DFT results

When the gas-phase ligand exchange Zn(CH3)2 + SiH2Cl2 → Zn(CH3)Cl + SiH2ClCH3 is calculated with ωB97M-V//ωB97X-D3(BJ) (remark: not checked against measurements), the activation enthalpy at 298 K relative to the separated reactants on the singlet surface is 95.3 kJ mol⁻¹.
When the gas-phase reaction Ge(vinyl)4 → GeH(vinyl)3 + C2H2 is calculated with ωB97M-V//PBE0-D3(BJ) (remark: not checked against measurements; a lower saddle may have been missed), the single-step barrier height in enthalpy at 298 K is 363.6 kJ mol⁻¹, the single-step Gibbs free energy barrier at 298 K and 1 bar is 363 kJ mol⁻¹, the single-step Gibbs free energy barrier at 500 K and 1 bar is 363 kJ mol⁻¹ and the single-step Gibbs free energy barrier at 700 K and 1 bar is 362 kJ mol⁻¹.
We ran ωB97M(2)//PBE0-D3(BJ) on the gas-phase reaction GaH2(NMe2) → GaH3 + MeN=CH2 (remark: not checked against measurements) and found that its single-step barrier height in enthalpy at 298 K is 165.6 kJ mol⁻¹.
When the gas-phase reaction Ga(OtBu)3 → Ga(OH)(OtBu)2 + Me2C=CH2 is calculated with ωB97M(2)//PBE0-D3(BJ) (remark: not checked against measurements), the single-step barrier height in enthalpy at 298 K is 244.7 kJ mol⁻¹.
When the gas-phase abstraction Ru(C2H5)Cp(CO)2 + CH3 → Ru(C2H4)Cp(CO)2 + CH4 is calculated with r2SCAN-D4//ωB97X-D3(BJ) (remark: the same calculation in ωB97M-V missed its lab check on activation energies), the Δ‡H at 298 K (doublet PES, referenced to separated reactants) is 23.8 kJ mol⁻¹.
We ran CCSD(T)//ωB97X-D3(BJ) on the gas-phase protolysis HfF4 + HI → HfF3I + HF (remark: the same calculation in ωB97M-V missed its lab check on activation energies; the saddle lies below the separated products; its basis overbinds saddles with such heavy atoms, so the barrier is probably too low) and found that its activation enthalpy at 298 K relative to the separated reactants on the singlet surface is 26.7 kJ mol⁻¹.
When the gas-phase protolysis In(CH3)3 + HI → In(CH3)2I + CH4 is calculated with ωB97M-V//ωB97X-D3(BJ) (remark: this method missed its lab check on activation energies), the activation enthalpy at 298 K relative to the separated reactants on the singlet surface is 13.6 kJ mol⁻¹.
When the homogeneous gas reaction OsO4 + H2O → OsO3(OH)2 (addition route) is calculated with PBE0-D3(BJ)//ωB97X-D3(BJ) (remark: not checked against measurements), the activation enthalpy at 298 K relative to the separated reactants on the singlet surface is 105.4 kJ mol⁻¹.
We ran r2SCAN-D4//ωB97X-D3(BJ) on the gas-phase ligand exchange GeCl4 + Al(N(CH3)2)3 → GeCl3N(CH3)2 + Al(N(CH3)2)2Cl (remark: not checked against measurements) and found that its activation enthalpy at 298 K relative to the separated reactants on the singlet surface is -1.2 kJ mol⁻¹.
We ran ωB97M(2)//ωB97M-V on the gas-phase reaction MoOBr4 + NH3 → MoOBr3(NH2) + HBr (remark: not checked against measurements; the program warned about an electronic state; the barrier from the reactants' complex may be much higher) and found that its apparent enthalpy barrier of the single step at 298 K, relative to infinitely separated reactants is 50.4 kJ mol⁻¹.
When the gas-phase reaction Hf(NMe2)4 + H2O → Hf(NMe2)3(OH) + HNMe2 is calculated with ωB97M-V//PBE0-D3(BJ) (remark: not checked against measurements; the reactants first form a complex; the barrier from the reactants' complex may be much higher), the apparent enthalpy barrier of the single step at 298 K, relative to infinitely separated reactants is -26.7 kJ mol⁻¹, the Gibbs free energy of activation at 298 K and 1 bar (one step, relative to separated reactants) is 22 kJ mol⁻¹, the Gibbs free energy of activation at 500 K and 1 bar (one step, relative to separated reactants) is 55 kJ mol⁻¹ and the Gibbs free energy of activation at 700 K and 1 bar (one step, relative to separated reactants) is 87 kJ mol⁻¹.
We ran PBE0-D3(BJ) on the gas-phase reaction AlH2Cl → AlH + HCl (remark: not checked against measurements) and found that its single-step barrier height in enthalpy at 298 K is 280.5 kJ mol⁻¹ and its Δ‡S (one step, 298 K, 1 bar) is 12 J/(mol K).
We ran PW6B95-D3(BJ)//ωB97X-D3(BJ) on the gas-phase formation of Al(SiH3)Cl2 and HCl from AlCl3 and SiH4 by silylation (remark: not checked against measurements) and found that its activation enthalpy at 298 K relative to the separated reactants on the singlet surface is 149.4 kJ mol⁻¹.
When the gas-phase reaction Si3H8 + HF → SiH2(SiH3)F + SiH4 is calculated with PBE0-D3(BJ) (remark: not checked against measurements; the barrier from the reactants' complex may be much higher), the apparent enthalpy barrier of the single step at 298 K, relative to infinitely separated reactants is 140.0 kJ mol⁻¹ and the ΔS^‡ of the elementary step at 298 K and 1 bar, vs. separated reactants is -136 J/(mol K).
We ran r2SCAN+rVV10//PBE0-D3(BJ) on the gas-phase reaction Zr(N(CH3)2)3Cp → Zr(CH3NCH2)(N(CH3)2)Cp + HN(CH3)2 (remark: the same calculation in ωB97M-V missed its lab check on main-group barriers; the saddle lies below the separated products) and found that its activation enthalpy of an individual reaction step at 298 K is 116.1 kJ mol⁻¹.
When the homogeneous gas reaction MoO2Cl2 + H2 → Mo(OH)2Cl2 (addition route) is calculated with r2SCAN-D4//ωB97X-D3(BJ) (remark: not checked against measurements), the activation enthalpy at 298 K relative to the separated reactants on the singlet surface is 194.5 kJ mol⁻¹.
When Ru(CO)3 + NH3 → RuH(NH2)(CO)3 (gas phase, oxidative addition) is calculated with PW6B95-D3(BJ)//ωB97X-D3(BJ) (remark: the same calculation in ωB97M-V missed its lab check on activation energies), the activation enthalpy at 298 K relative to the separated reactants on the singlet surface is -22.7 kJ mol⁻¹.
When Ru(CO)3 + CH3OH → RuH(CH3O)(CO)3 (gas phase, oxidative addition) is calculated with PW6B95-D3(BJ)//ωB97X-D3(BJ) (remark: the same calculation in ωB97M-V missed its lab check on activation energies), the activation enthalpy at 298 K relative to the separated reactants on the singlet surface is -7.9 kJ mol⁻¹.
When the gas-phase reaction TaF5 + NH3 → TaF4(NH2) + HF is calculated with CCSD(T)//PBE0-D3(BJ) (remark: not checked against measurements; the saddle lies below the separated products; the barrier from the reactants' complex may be much higher), the apparent enthalpy barrier of the single step at 298 K, relative to infinitely separated reactants is 45.5 kJ mol⁻¹.
We ran PBE0-D3(BJ) on the gas-phase reaction ZrEt(NMe2)3 → ZrH(NMe2)3 + C2H4 (remark: not checked against measurements) and found that its single-step barrier height in enthalpy at 298 K is 136.7 kJ mol⁻¹ and its Δ‡S (one step, 298 K, 1 bar) is -16 J/(mol K).
When the gas-phase reaction Hf(CH3)2Cp2 + HOSiH2OSiH2OH → Hf(OSiH2OSiH2OH)(CH3)2Cp + CpH (second reactant: a molecular model of a pair of neighbouring silanols; surface modeled: silica) is calculated with PW6B95-D3(BJ)//ωB97X-D3(BJ) (remark: not checked against measurements; a proton relay through the neighboring OH wasn't searched, and can be far lower; another of the model's groups binds in the highest saddle, which may lie too low; part of the path wasn't followed, so the barrier may be higher), the activation enthalpy at 298 K relative to the separated reactants on the singlet surface is 45.1 kJ mol⁻¹.
We ran PW6B95-D3(BJ)//ωB97X-D3(BJ) on the vapor-phase conversion of WOCl4 and Si2H6 into WH(O)Cl3 and SiH3SiH2Cl by exchange of ligands (remark: not checked against measurements; part of the path wasn't followed, so the barrier may be higher) and found that its activation enthalpy at 298 K relative to the separated reactants on the singlet surface is 67.0 kJ mol⁻¹.
When the gas-phase reaction Ca(NEt2)2 → CaH(NEt2) + EtN=CHMe is calculated with r2SCAN-D4//PBE0-D3(BJ) (remark: not checked against measurements; the saddle lies below the separated products), the single-step barrier height in enthalpy at 298 K is 84.5 kJ mol⁻¹.
When the gas-phase reaction BCl3 + NH3 → BCl2NH2 + HCl is calculated with CCSD(T)//ωB97X-D3(BJ) (remark: the same calculation in ωB97M-V missed its lab check on activation energies), the activation enthalpy at 298 K relative to the separated reactants on the singlet surface is 24.0 kJ mol⁻¹.
We ran PBE0-D3(BJ)//ωB97X-D3(BJ) on the gas-phase oxidative addition Rh(C2H4)(acac) + CH3CH2I → Rh(C2H4)(C2H5)(acac)I (acac: acetylacetonate) (remark: the same calculation in ωB97M-V missed its lab check on activation energies; backside and radical paths weren't searched) and found that its activation enthalpy at 298 K relative to the separated reactants on the singlet surface is -33.5 kJ mol⁻¹.
We ran ωB97M(2)//PBE0-D3(BJ) on the gas-phase reaction Ru(dmpd)2 + NH3 → Ru(dmpd)(NH2) + Hdmpd (dmpd: 2,4-dimethylpentadienyl) (remark: not checked against measurements; the saddle lies below the separated products; the barrier from the reactants' complex may be much higher) and found that its apparent enthalpy barrier of the single step at 298 K, relative to infinitely separated reactants is 83.3 kJ mol⁻¹.
We ran r2SCAN-D4//PBE0-D3(BJ) on the gas-phase reaction Se(OEt)2 + H2O → Se(OH)(OEt) + EtOH (remark: not checked against measurements; the barrier from the reactants' complex may be much higher) and found that its apparent enthalpy barrier of the single step at 298 K, relative to infinitely separated reactants is 98.9 kJ mol⁻¹.
We ran PW6B95-D3(BJ)//ωB97X-D3(BJ) on the gas-phase protolysis GeH4 + N2H4 → GeH3NHNH2 + H2 (remark: the same calculation in ωB97M-V missed its lab check on activation energies) and found that its activation enthalpy at 298 K relative to the separated reactants on the singlet surface is 194.2 kJ mol⁻¹.
When the gas-phase reaction GaI3 + H2S → GaI2(SH) + HI is calculated with CCSD(T)//PBE0-D3(BJ) (remark: not checked against measurements; the barrier from the reactants' complex may be much higher), the apparent enthalpy barrier of the single step at 298 K, relative to infinitely separated reactants is 37.3 kJ mol⁻¹.
When the gas-phase reaction Zr(NEtMe)4 + H2S → Zr(NEtMe)3(SH) + HNEtMe is calculated with ωB97M(2)//PBE0-D3(BJ) (remark: not checked against measurements; the barrier from the reactants' complex may be much higher), the apparent enthalpy barrier of the single step at 298 K, relative to infinitely separated reactants is 4.0 kJ mol⁻¹.
When the gas-phase abstraction ZrCl4 + SiCl3 → ZrCl3 + SiCl4 is calculated with PBE0-D3(BJ)//ωB97X-D3(BJ) (remark: the same calculation in ωB97M-V missed its lab check on activation energies; the saddle lies below the separated products), the Δ‡H at 298 K (doublet PES, referenced to separated reactants) is 12.8 kJ mol⁻¹.
We ran ωB97M-V//PBE0-D3(BJ) in PySCF on the gas-phase reaction SiH3CH3 → SiHCH3 + H2 (remark: this method missed its lab check on main-group barriers) and found that its activation enthalpy of an individual reaction step at 298 K is 253.6 kJ mol⁻¹.